## diamond-cubic germanium in Fd-3m, monovacancy complexed with a Si substitutional, μ_tot(q = -1) = 1 μB, μ_tot(q = -2) = 2 μB
DFT-HSE06 results
remark: the spin is unsure; the pair isn't bound at some charges; such energies were too low in their lab check
vertical emission energy for radiative electron capture at charge state -1: 0.31 eV
vertical absorption energy for exciting an electron from the defect at charge -2 to the conduction band: 0.46 eV
vertical optical emission energy, defect to valence band, charge -2 before capture: 0.34 eV
optical ionization energy (vertical) for hole detrapping from charge -1: 0.48 eV